First-principles data

* Na2PtS2 (space group Immm), (010) surface, 6.6 Å film: HSE06 ionisation energy 5.35 eV
* LiBaInCl6 (11-20) surface (space group P312, #149), film 9.9 angstroms in thickness: HISS ionisation energy 8.78 eV
* Ga2SSeTe (010) surface (space group Cc, #9), film 6.9 angstroms in thickness: LDA ionisation energy 5.39 eV
* BaBi2O4 (space group R-3m, #166), 2D sheet, 1 ML: r²SCAN+D3(BJ) ionisation energy 4.74 eV
* copper trifluoride, Br_F in a sheet, 1 of 24 replaced: PBEsol (remark: doubtful) ionisation energy 9.00 eV
* In5As4Sb (100) surface (space group Imm2, #44), film 6.6 angstroms in thickness: PBEsol ionisation energy 4.85 eV
* MgHN (110) surface (space group Ama2, #40), film 5.3 angstroms in thickness: LAK ionisation energy 4.70 eV
* Sc2Sb2Se3Te3 (space group Cm), sheet, 1 layer: HSEsol+SOC (remark: doubtful) ionisation energy 5.03 eV
* HgInPSe (11-20) surface (space group R3m, #160), film 10.5 angstroms in thickness: WC ionisation energy 5.20 eV
* CsSnFBr2 (010) surface (space group P21/m, #11), film 6.6 angstroms in thickness: HSE06 (remark: doubtful: the cells may differ in a second way, such as a distortion that only some of them made, so their differences needn't come from the stated change) ionisation energy 6.38 eV
* trilithium niobate (010) surface (space group Pmn21, #31), film 11.2 angstroms in thickness: HSE06 ionisation energy 7.42 eV
* WMoSSe3 (space group Pm), sheet, 2 layers: r2SCAN (remark: doubtful) ionisation energy 5.59 eV